Calculated properties

compound & space group & case & theory & remark & result \\
\hline
(100) V$_3$C surface & Pmmn, No. 59 & 4.1 Å film & HSE06 hybrid DFT & doubtful: it includes the strain energy of another functional's geometry & γ$_{surf}$ 2.6 J/m2 \\
MgLaSn & Fmmm, No. 69 & - & r2SCAN meta-GGA & - & mean atomic volume 29 A^3/atom \\
(100) CsHO surface & Pnma, No. 62 & 4.4 Å film & r2SCAN+rVV10 & - & electron affinity (EA) 0.5 eV \\
Lu$_2$Sn$_2$O$_7$ (lutetium stannate) & Fd$\bar{3}$m, No. 227 & cadmium dopant on a lutetium site (Cd$_\text{Lu}$), 1 in 8 & r2SCAN+rVV10 & - & substitution energy 8.5 eV \\